DFT results

Rb4 Sn2 Te7 (C2); r2SCAN+rVV10; volume: 42.2 Å³/atom
Cu2 In2 Li2 Na1 S10 Tl3 (C2); r²SCAN; volume: 23.5 Å³/atom
Cs2 Pt1 S1 Te2 (P1̄); r²SCAN; volume: 37.8 Å³/atom
orthorhombic perovskite YGaO₃; HSE; volume: 10.9 Å³/atom
Th1 V26 (Im3̄m); r²SCAN; volume: 14.0 Å³/atom
Ba32 Ga12 O1 (P1̄); r2SCAN+rVV10; volume: 41.4 Å³/atom
In3 N2 Y7 (Cmmm); r²SCAN; volume: 23.2 Å³/atom
BaTa2O6 (Cmcm); r²SCAN; volume: 13.7 Å³/atom
Mn11 O12 (P4/nmm); r2SCAN+U; volume: 11.1 Å³/atom
Sc4Ta2C5 (C2/m); r²SCAN; volume: 13.3 Å³/atom
C1 La3 Te1 (Pnma); GGA-PBEsol; volume: 26.2 Å³/atom
Ba1 P6 Pt4 (C2/c); r²SCAN; volume: 17.7 Å³/atom
Nb1 O7 P1 Ti1 (P1); r²SCAN; volume: 11.4 Å³/atom
C1 N4 Zr5 (C2/m); r²SCAN; volume: 12.3 Å³/atom
InGeF7 (P-1); r²SCAN; volume: 12.4 Å³/atom
Pt3 Ti1 Y3 Zr1 (P3̄1m); r²SCAN; volume: 21.5 Å³/atom